DFT results

- monoclinic La₆Ru₂In in C2/m, No. 12: r2SCAN electrons per atom (filled shells, La 5d) 2.2, band centre from the Fermi level (filled shells, La 5d) -1.59 eV, electrons per atom (filled shells, La 4f) 0.2, band centre from the Fermi level (filled shells, La 4f) -1.44 eV, electrons per atom (filled shells, Ru 4d) 7.3, band centre from the Fermi level (filled shells, Ru 4d) -2.13 eV
- cubic ZrRhCuAl in F4̄3m, No. 216: r2SCAN electrons per atom (filled shells, Zr 4d) 3.1, band centre from the Fermi level (filled shells, Zr 4d) -2.74 eV, electrons per atom (filled shells, Rh 4d) 8.4, band centre from the Fermi level (filled shells, Rh 4d) -2.89 eV, electrons per atom (filled shells, Cu 3d) 9.7, band centre from the Fermi level (filled shells, Cu 3d) -3.47 eV
- C8H6N3NaO2 in C2/c: r2SCAN+rVV10 electrons per atom (filled shells, H 1s) 0.7, band centre from the valence band top (filled shells, H 1s) -5.77 eV
- orthorhombic BaCu(CO₃)F₂ in Pbcm, No. 57: r2SCAN electrons per atom (filled shells, O 2p) 4.8, band centre from the valence band top (filled shells, O 2p) -4.48 eV, electrons per atom (filled shells, F 2p) 5.8, band centre from the valence band top (filled shells, F 2p) -4.06 eV
- monoclinic K₃NdV₂O₈ in P2₁/m, No. 11: r2SCAN electrons per atom (filled shells, O 2p) 4.9, band centre from the valence band top (filled shells, O 2p) -1.72 eV
- tetragonal URh₆Pb in P4/mmm, No. 123: r2SCAN electrons per atom (filled shells, Pb 6s) 1.5, band centre from the Fermi level (filled shells, Pb 6s) -9.17 eV, electrons per atom (filled shells, Pb 6p) 2.4, band centre from the Fermi level (filled shells, Pb 6p) -4.17 eV
- monoclinic Ga₂ZrI₄Br₂ in C2/m, No. 12: r2SCAN+rVV10 electrons per atom (filled shells, Br 4p) 5.3, band centre from the valence band top (filled shells, Br 4p) -2.29 eV
- MnCoNiZn in F-43m: r2SCAN electrons per atom (filled shells, Zn 3d) 9.9, band centre from the Fermi level (filled shells, Zn 3d) -7.02 eV
- orthorhombic RbTlSO₄ in Cmcm, No. 63: r2SCAN electrons per atom (filled shells, S 3p) 1.2, band centre from the valence band top (filled shells, S 3p) -6.34 eV, electrons per atom (filled shells, O 2p) 4.9, band centre from the valence band top (filled shells, O 2p) -3.11 eV
- monoclinic In₃Ga₂Sn₂ in C2/m, No. 12: r2SCAN electrons per atom (filled shells, In 5s) 1.3, band centre from the Fermi level (filled shells, In 5s) -4.49 eV, electrons per atom (filled shells, In 5p) 1.6, band centre from the Fermi level (filled shells, In 5p) -3.71 eV, electrons per atom (filled shells, Ga 4s) 1.2, band centre from the Fermi level (filled shells, Ga 4s) -5.90 eV
- triclinic C₁₆H₁₇AlBrNS in P1̄, No. 2: r2SCAN+rVV10 electrons per atom (filled shells, C 2p) 3.0, band centre from the valence band top (filled shells, C 2p) -4.28 eV, electrons per atom (filled shells, S 3p) 3.7, band centre from the valence band top (filled shells, S 3p) -3.80 eV, electrons per atom (filled shells, Br 4p) 5.0, band centre from the valence band top (filled shells, Br 4p) -2.41 eV
- orthorhombic La₅Sn₂Te₂ in Cmce, No. 64: r2SCAN+rVV10 electrons per atom (filled shells, La 5d) 2.2, band centre from the Fermi level (filled shells, La 5d) -1.92 eV, electrons per atom (filled shells, La 4f) 0.1, band centre from the Fermi level (filled shells, La 4f) -1.70 eV, electrons per atom (filled shells, Sn 5s) 1.3, band centre from the Fermi level (filled shells, Sn 5s) -7.17 eV
- La2Au3ZnSi4 in P-4m2: r2SCAN electrons per atom (filled shells, Zn 3d) 9.9, band centre from the Fermi level (filled shells, Zn 3d) -7.82 eV, electrons per atom (filled shells, Si 3p) 3.1, band centre from the Fermi level (filled shells, Si 3p) -3.70 eV
- tetragonal Ba₅Ca₂Nb₃O₁₅ in I4/m, No. 87: r2SCAN electrons per atom (filled shells, Ba 5p) 5.9, band centre from the Fermi level (filled shells, Ba 5p) -10.61 eV, electrons per atom (filled shells, Nb 4d) 2.6, band centre from the Fermi level (filled shells, Nb 4d) -3.15 eV, electrons per atom (filled shells, O 2p) 5.1, band centre from the Fermi level (filled shells, O 2p) -1.68 eV
- trigonal Hf₁₀Ga₆C in P3̄1m, No. 162: r2SCAN electrons per atom (filled shells, C 2p) 3.3, band centre from the Fermi level (filled shells, C 2p) -3.41 eV
- monoclinic Sm₂(CN₂)₃ in C2/m, No. 12: r2SCAN electrons per atom (filled shells, Sm 5d) 1.3, band centre from the valence band top (filled shells, Sm 5d) -3.94 eV, electrons per atom (filled shells, C 2p) 1.9, band centre from the valence band top (filled shells, C 2p) -4.90 eV, electrons per atom (filled shells, N 2p) 3.9, band centre from the valence band top (filled shells, N 2p) -3.40 eV
- tetragonal Ba₄U₃S₁₀ in I4/mmm, No. 139: r2SCAN+rVV10 electrons per atom (filled shells, Ba 5p) 6.0, band centre from the Fermi level (filled shells, Ba 5p) -14.58 eV, electrons per atom (filled shells, U 6d) 2.6, electrons per atom (filled shells, U 5f) 3.0, band centre from the Fermi level (filled shells, U 5f) -1.45 eV, electrons per atom (filled shells, S 3p) 4.8
- monoclinic Cs₃PmTm₂S₆ in C2/m, No. 12: r2SCAN+rVV10 electrons per atom (filled shells, Cs 5p) 5.9, band centre from the valence band top (filled shells, Cs 5p) -8.02 eV, electrons per atom (filled shells, Pm 5d) 1.8, electrons per atom (filled shells, Tm 5d) 1.8, electrons per atom (filled shells, S 3p) 4.9, band centre from the valence band top (filled shells, S 3p) -1.39 eV
- tetragonal yttrium palladium borocarbide (YPd₂B₂C) in I4/mmm, No. 139: r2SCAN electrons per atom (filled shells, C 2p) 3.4, band centre from the Fermi level (filled shells, C 2p) -5.15 eV
- La3Y7 in C2/m: r2SCAN electrons per atom (filled shells, La 5d) 2.5, band centre from the Fermi level (filled shells, La 5d) -0.98 eV, electrons per atom (filled shells, La 4f) 0.1, band centre from the Fermi level (filled shells, La 4f) -0.51 eV, electrons per atom (filled shells, Y 4d) 1.9, band centre from the Fermi level (filled shells, Y 4d) -0.87 eV
- Y2PtZn2 in C2/m: r2SCAN electrons per atom (filled shells, Y 4d) 2.3, band centre from the Fermi level (filled shells, Y 4d) -2.15 eV, electrons per atom (filled shells, Pt 5d) 9.1, band centre from the Fermi level (filled shells, Pt 5d) -3.65 eV, electrons per atom (filled shells, Zn 3d) 9.9, band centre from the Fermi level (filled shells, Zn 3d) -7.38 eV
- tetragonal La₂FeIn₈ in P4/mmm, No. 123: r2SCAN electrons per atom (filled shells, In 5s) 1.1, band centre from the Fermi level (filled shells, In 5s) -5.34 eV, electrons per atom (filled shells, In 5p) 1.9, band centre from the Fermi level (filled shells, In 5p) -2.75 eV
- Ag2ZnSn in P4/mmm: r2SCAN electrons per atom (filled shells, Sn 5p) 3.4, band centre from the Fermi level (filled shells, Sn 5p) -3.47 eV
- orthorhombic InRh₃O₆ in Cmmm, No. 65: r2SCAN electrons per atom (filled shells, In 5s) 0.7, band centre from the Fermi level (filled shells, In 5s) -5.17 eV, electrons per atom (filled shells, In 5p) 0.7, band centre from the Fermi level (filled shells, In 5p) -4.78 eV, electrons per atom (filled shells, Rh 4d) 7.2, band centre from the Fermi level (filled shells, Rh 4d) -2.30 eV
- rhombohedral CoSbS₂ in R3̄m, No. 166: r2SCAN electrons per atom (filled shells, Co 3d) 7.7, band centre from the Fermi level (filled shells, Co 3d) -2.35 eV, electrons per atom (filled shells, Sb 5s) 1.9, band centre from the Fermi level (filled shells, Sb 5s) -9.00 eV, electrons per atom (filled shells, Sb 5p) 2.8, band centre from the Fermi level (filled shells, Sb 5p) -3.58 eV
- triclinic C₁₁H₁₄ClNO₃S in P1̄, No. 2: r2SCAN+rVV10 electrons per atom (filled shells, C 2p) 2.9, band centre from the valence band top (filled shells, C 2p) -4.17 eV, electrons per atom (filled shells, H 1s) 0.7, band centre from the valence band top (filled shells, H 1s) -5.12 eV, electrons per atom (filled shells, O 2p) 4.7, band centre from the valence band top (filled shells, O 2p) -3.20 eV
- monoclinic MnIn₅I₇ in Cm, No. 8: r2SCAN+U+rVV10 electrons per atom (filled shells, Mn 3d) 5.2, band centre from the valence band top (filled shells, Mn 3d) -4.70 eV, electrons per atom (filled shells, In 5s) 1.8, band centre from the valence band top (filled shells, In 5s) -3.30 eV, electrons per atom (filled shells, In 5p) 1.1, electrons per atom (filled shells, I 5p) 5.3
- Cs2TiTeS2 in Cmcm: r2SCAN+rVV10 electrons per atom (filled shells, Cs 5p) 6.0, band centre from the valence band top (filled shells, Cs 5p) -8.13 eV, electrons per atom (filled shells, Ti 3d) 2.6, band centre from the valence band top (filled shells, Ti 3d) -2.18 eV, electrons per atom (filled shells, Te 5s) 1.8, band centre from the valence band top (filled shells, Te 5s) -9.71 eV
- tetragonal Fr₄H₂S in I4̄2d, No. 122: r2SCAN+rVV10 electrons per atom (filled shells, H 1s) 1.6, band centre from the valence band top (filled shells, H 1s) -0.81 eV, electrons per atom (filled shells, S 3p) 5.4, band centre from the valence band top (filled shells, S 3p) -0.39 eV
- tetragonal Y₃Ni₂Pd in P4/mmm, No. 123: r2SCAN electrons per atom (filled shells, Y 4d) 2.2, band centre from the Fermi level (filled shells, Y 4d) -2.24 eV, electrons per atom (filled shells, Ni 3d) 8.9, band centre from the Fermi level (filled shells, Ni 3d) -1.78 eV, electrons per atom (filled shells, Pd 4d) 9.3, band centre from the Fermi level (filled shells, Pd 4d) -3.49 eV
- rhombohedral Sr₃Pd₈In in R3m, No. 160: r2SCAN electrons per atom (filled shells, Pd 4d) 9.5, band centre from the Fermi level (filled shells, Pd 4d) -2.54 eV, electrons per atom (filled shells, In 5s) 1.5, band centre from the Fermi level (filled shells, In 5s) -4.84 eV, electrons per atom (filled shells, In 5p) 1.8, band centre from the Fermi level (filled shells, In 5p) -3.02 eV
- Sc12Cu5In in Immm: r2SCAN electrons per atom (filled shells, In 5p) 3.2, band centre from the Fermi level (filled shells, In 5p) -1.83 eV